Pd₃V₂S₈ (P-3m1, no. 164) / r²SCAN+rVV10 / nearest neighbours (V–S): 2.04 Å / nearest neighbours (Pd–S): 2.37 Å
Cu₂Ga₂Te₃S (C2, no. 5) / r²SCAN+rVV10 / nearest neighbours (Cu–S): 2.27 Å / nearest neighbours (Ga–S): 2.34 Å / nearest neighbours (Cu–Te): 2.55 Å
uranium nitride (R-3m, no. 166) / r²SCAN / nearest neighbours (U–N): 2.46 Å
Ca(N3)2 (Fddd) / r²SCAN / nearest neighbours (N–N): 1.17 Å / nearest neighbours (Ca–N): 2.53 Å
LiYbW2O8 (P2/c) / r²SCAN / nearest neighbours (W–O): 1.78 Å / nearest neighbours (Li–O): 2.03 Å / nearest neighbours (Yb–O): 2.19 Å
Hg₂Zn₂OF₆ (Fd-3m, no. 227) / r²SCAN / nearest neighbours (Zn–F): 2.00 Å / nearest neighbours (Hg–O): 2.26 Å
lanthanum yttrium oxide (C2, no. 5) / r²SCAN / nearest neighbours (Y–O): 2.26 Å / nearest neighbours (La–O): 2.35 Å
stibioclaudetite (SbAsO3) (P21/c) / r²SCAN+rVV10 / nearest neighbours (As–O): 1.78 Å / nearest neighbours (Sb–O): 1.99 Å
LaCrO₄(OH) (P2₁/c, no. 14) / r²SCAN / nearest neighbours (O–H): 0.97 Å / nearest neighbours (Cr–O): 1.61 Å / nearest neighbours (La–O): 2.45 Å
SrCuO₂(O₂) (P-1, no. 2) / r²SCAN / nearest neighbours (O–O): 1.30 Å / nearest neighbours (Cu–O): 1.77 Å / nearest neighbours (Sr–O): 2.45 Å
InSbS₃ (C2/m, no. 12) / r²SCAN+rVV10 / nearest neighbours (Sb–S): 2.52 Å / nearest neighbours (In–S): 2.54 Å
UAs (R-3m) / r²SCAN / nearest neighbours (U–As): 2.95 Å
Sr₃V₂O₆ (P-1, no. 2) / r²SCAN+U / nearest neighbours (V–O): 2.00 Å / nearest neighbours (Sr–O): 2.45 Å
CuZrTiO₅ (P2₁2₁2₁, no. 19) / r²SCAN / nearest neighbours (Ti–O): 1.84 Å / nearest neighbours (Cu–O): 1.92 Å / nearest neighbours (Zr–O): 2.09 Å
Sr₂Zn₂O₂TeSe (P3m1, no. 156) / r²SCAN / nearest neighbours (Zn–O): 1.89 Å / nearest neighbours (Sr–O): 2.45 Å / nearest neighbours (Zn–Se): 2.53 Å / nearest neighbours (Zn–Te): 2.63 Å
Ca₅Ge₂N₆ (C2/c, no. 15) / r²SCAN / nearest neighbours (Ge–N): 1.82 Å / nearest neighbours (Ca–N): 2.30 Å
Gd₄Al₄O₁₁ (Pm, no. 6) / r²SCAN / nearest neighbours (Al–O): 1.88 Å / nearest neighbours (Gd–O): 2.30 Å
InCr₃S₅ (C2/m, no. 12) / r²SCAN / nearest neighbours (Cr–S): 2.35 Å / nearest neighbours (In–S): 3.02 Å
α-manganese sulfide / r²SCAN / nearest neighbours (Mn–S): 2.58 Å
Pd2F5 (C2/c) / r²SCAN / nearest neighbours (Pd–F): 2.01 Å
LiCdBO3 (P-1) / r²SCAN / nearest neighbours (B–O): 1.37 Å / nearest neighbours (Li–O): 1.89 Å / nearest neighbours (Cd–O): 2.19 Å
La3AlCrS7 (P21) / r²SCAN / nearest neighbours (Al–S): 2.21 Å / nearest neighbours (Cr–S): 2.46 Å / nearest neighbours (La–S): 2.87 Å
CaTaO2N (Pmc21) / r²SCAN / nearest neighbours (Ta–N): 1.91 Å / nearest neighbours (Ta–O): 2.01 Å / nearest neighbours (Ca–O): 2.32 Å
Ba₂CaGa₂As₄ (C2/m, no. 12) / r²SCAN+rVV10 / nearest neighbours (Ga–As): 2.40 Å / nearest neighbours (Ca–As): 2.96 Å / nearest neighbours (Ba–As): 3.30 Å
AuTe₂I (Pmma, no. 51) / r²SCAN+rVV10 / nearest neighbours (Au–Te): 2.70 Å / nearest neighbours (Au–I): 3.37 Å
Cu₂GaCrO₄ (P-3m1, no. 164) / r²SCAN+U / nearest neighbours (Cu–O): 1.83 Å / nearest neighbours (Cr–O): 1.99 Å / nearest neighbours (Ga–O): 1.99 Å
K4Hf5O12 (P-3m1) / r²SCAN / nearest neighbours (Hf–O): 1.95 Å / nearest neighbours (K–O): 2.66 Å
SrZr(AsO₄)₂ (C2/m, no. 12) / r²SCAN / nearest neighbours (As–O): 1.65 Å / nearest neighbours (Zr–O): 2.04 Å / nearest neighbours (Sr–O): 2.56 Å
C₆ON₂S₄F (Cmc2₁, no. 36) / r²SCAN+rVV10 / nearest neighbours (C–O): 1.24 Å / nearest neighbours (C–N): 1.32 Å / nearest neighbours (C–F): 1.35 Å / nearest neighbours (C–C): 1.38 Å / nearest neighbours (N–S): 1.61 Å / nearest neighbours (C–S): 1.72 Å
FeSiF₆ (P-1, no. 2) / r²SCAN+U / nearest neighbours (Si–F): 1.69 Å / nearest neighbours (Fe–F): 2.05 Å
NdSbTe (P4/nmm) / r²SCAN+rVV10 / nearest neighbours (Sb–Sb): 3.05 Å / nearest neighbours (Nd–Te): 3.20 Å
lithium strontium orthosilicate (P3₁21, no. 152) / r²SCAN / nearest neighbours (Si–O): 1.64 Å / nearest neighbours (Li–O): 1.94 Å / nearest neighbours (Sr–O): 2.55 Å